compound & space group & theory & bulk modulus B_0 [GPa] \\
\hline
Pb4GeCSn2 & R3m & rev-vdW-DF2 & 30 \\
NiTaP2 & P63/mmc & DFT-PBEsol & 202 \\
hexagonal TaNb₅N₆ & #189 & PET-OMat-S (machine-learned potential) & 328 \\
monoclinic W₂V₂CN₃ & #6 & PET-MAD-S 1.6 (machine-learned potential) & 280 \\
tetragonal LaRu₂Ga₂ & #139 & DFT-HSE06 & 98 \\
hexagonal Zr₆NiIn₂ & #189 & DFT-HSE06 & 111 \\
CdSc2O4 & P-42m & SevenNet-l3i5 (machine-learned potential) & 72 \\
tetragonal ZrVSb & #139 & DFT-PBEsol & 138 \\
monoclinic Ba₆S₅Te & #12 & SevenNet-0 (machine-learned potential) & 35 \\
rhombohedral CsAgF₂ & #166 & DFT-PBEsol & 15 \\
trigonal Ba₂SrO₃ & #164 & DFT-PBEsol & 82 \\
MgLa2YN & P4/mmm & DFT-HSE06 & 47 \\